Simulation summary

At the r2SCAN+rVV10 level, polar orthorhombic (Pca21) ZrO2 with La on 3.12% of the cation sites and Cl on 1.56% of the anion sites (stress-free, one quasi-random Zr31LaO63Cl cell) shows a mean polar displacement of the anions from their fluorite sites of 0.293 Å.